Within SevenNet-0 (machine-learned potential), AuBiO2 in C2/m is found to have a bulk elastic modulus of 50 GPa.

Within vdW-DF-cx, Ag5Sn in P-62m (+2% biaxial strain in the (0001) plane, other dimensions held) is found to have a computed band-gap energy of 0.00 eV.

Within OFR2, Lu3ScB8 in P6/mmm (biaxially strained by +1% in the (11-20) plane) is found to have a DOS near EF (about ±0.4 eV) of 0.284 states/eV per atom, a strain energy of 2.672 meV per atom and an average of the two in-plane principal stresses (tension taken as positive) of 4.424 GPa.

Within SevenNet-l3i5 (machine-learned potential), HfO2 in C2/m is found to have a formation energy from the elements of -3.48 eV atom⁻¹. In the lab, HfO2 (phase not stated) shows a formation enthalpy of -271.5 kcal/mol (298 K).

KGaSi in P63/mmc was studied in LDA (remark: doubtful: it includes the strain energy of another functional's geometry), where its formation energy from the elements equals -0.13 eV atom⁻¹.

Within PET-OMat-S (machine-learned potential), ordered In0.25Al0.75Sb in Cm is found to have a softest optical mode frequency at q = 0 (negative if unstable) of 38.00 1/cm.

Within r2SCAN+SOC, AuCuAl2Te4 in I-42m is found to have a hole effective mass (harmonic mean over directions) of 0.182 m0.

Within vdW-DF-C09, Sr2LaFe3O9 in P-3m1 is found to have a net magnetization of 0.66 μ_B/atom.